Computed values

1. K2NiF4-type dicalcium silicate: DFT-r2SCAN self-trapping energy of the hole polaron 0.42 eV, self-trapped hole (STH) level above Ev 1.40 eV